First-principles data

compound  space group  functional  remark  result
tetragonal Ca<sub>2</sub>H<sub>2</sub>Te  #139  r2SCAN+rVV10  -  mean atomic volume 18.7 Å3/atom
tetragonal LuOBr  #129  r²SCAN  -  hole effective mass in the heaviest direction 2.44 m_0; energy separation to the next band at the valence band maximum 0.09 eV; minimum energy separation to the next conduction band for states near the CBM 0.25 eV; smallest energy separation to the next band among states near the valence band maximum 0.01 eV; average effective mass of the heavier carrier (r2SCAN) 1.81 m_0; max(m<sub>e</sub>*, m<sub>h</sub>*)/min(m<sub>e</sub>*, m<sub>h</sub>*) from r2SCAN mean effective masses 3.37
tetragonal Ca<sub>3</sub>BN<sub>3</sub>  #123  a calculation of effective masses (r2SCAN on HSE06's structure, without spin-orbit coupling)  or more  hole effective mass in the heaviest direction 50 m_0
triclinic ScPS<sub>4</sub>  #2  r2SCAN+D4  -  mass density 2.56 g/cm³; E<sub>hull</sub> (compound itself excluded from the hull) -48 meV/atom
monoclinic Li<sub>2</sub>BrO<sub>4</sub>Cl  #8  r2SCAN, of the electrons alone  -  refractive index anisotropy (Δn) 0.316; index of refraction 1.621
monoclinic VRbB<sub>2</sub>O<sub>6</sub>  #9  r²SCAN  -  ΔH<sub>f</sub> -2.54 eV/atom
YRuB2  Pnma  r²SCAN  -  root-mean-square band velocity at E<sub>F</sub> 1.77 10⁵ m/s
KBaGeP2  Fmmm  r2SCAN+rVV10  -  mass density 3.45 g/cm³; E<sub>hull</sub> (compound itself excluded from the hull) 20 meV/atom; cohesive energy (E<sub>coh</sub>) 3.62 eV/atom
tetragonal CaMg<sub>2</sub>Au<sub>4</sub> intermetallic  #139  r²SCAN  -  mass density 10.62 g/cm³; E<sub>hull</sub> (compound itself excluded from the hull) 5 meV/atom; cohesive energy (E<sub>coh</sub>) 3.41 eV/atom; total DOS at the Fermi energy 0.27 per eV per atom
Lu3Al2F15  R-3c  r²SCAN  without LO-TO splitting  highest phonon wavenumber at q = 0 (without LO–TO splitting) 713 cm-1
rhombohedral MgHfH<sub>4</sub> (magnesium hafnium hydride)  #166  GGA-PBEsol  -  resistivity of a square wire of width 8 nm at 300 K 21.8 μΩ·cm
monoclinic Cs<sub>2</sub>HgS<sub>2</sub> (cesium mercury sulfide)  #12  r2SCAN+rVV10  -  ΔH<sub>f</sub> -1.02 eV/atom